## low-cristobalite SiO$_2$(101) with 4.9 NH$_2$ per square nanometre, etch step (*O)2SiF2 + HF(g) + HF(g) → (*O)SiF3 + *OH + HF(g) (HF breaking the Si-O back bond, with a second HF as the proton's relay; once the site has reacted with 1 HF), in-plane cell area of 1.63 nm²
transition-state theory on HSE06-D3(BJ)//r2SCAN+rVV10 with a CCSD(T) cluster correction results
remark: r2SCAN+rVV10 missed its lab check on barriers; a higher saddle may lie on the way; the surface is metastable, as it has a lower form
log10 of the elementary-step rate constant in s⁻¹ from the adsorbed state at T = 25 °C: -15.0
log10 of the elementary-step rate constant in s⁻¹ from the adsorbed state at T = 250 °C: -3.4
log10 of the elementary-step rate constant in s⁻¹ from the adsorbed state at T = 600 °C: 2.8

## β-Si3N4(0001) with 6.0 NH2 and 6.0 NH per nm², reaction N-AlMe(NH2)* + NH3 → N-Al(NH2)2* + CH4 (co-reactant's ligand exchange; following N-H* + AlMe3 → N-AlMe2* + CH4 and then N-AlMe2* + NH3 → N-AlMe(NH2)* + CH4; the grafted Al is bonded to one N and two NH2 of the surface), 1.50 nm² cell
transition-state theory on r2SCAN+rVV10 results
remark: this method missed its lab check on barriers
log10 surface reaction rate constant (s⁻¹, from the adsorbed state, 300 °C): -0.8
log10 surface reaction rate constant (s⁻¹, from the adsorbed state, 400 °C): 1.1